{"formula": "SrScAgTe3", "sg": "Cmcm, #63", "xc": "MACE-MPA-0+D3(BJ) (machine-learned potential)", "isotropic shear modulus μ (Hill approximation) [GPa]": 20.72, "modulus of elasticity (Hill average) [GPa]": 53.25, "total energy with respect to the P21/m structure [meV/atom]": 22.97, "Poisson's ratio from the Hill-averaged bulk and shear moduli": 0.285, "speed of sound (longitudinal, polycrystalline) [km/s]": 3.328, "transverse sound velocity v_t of the polycrystalline aggregate [km/s]": 1.825}
{"formula": "ScHfCoZn", "sg": "P4mm, #99", "xc": "r²SCAN", "calculated VBM–CBM gap [eV]": 0.00}
{"formula": "V2MoSi", "sg": "Ama2, #40", "xc": "SevenNet-0 (machine-learned potential)", "remark": "without LO-TO splitting", "highest Γ-point phonon frequency [1/cm]": 287}
{"formula": "B3P2As", "sg": "Pmm2, #25", "xc": "GGA-PBEsol", "distance from B to its farthest first-shell neighbor [Å]": 2.059}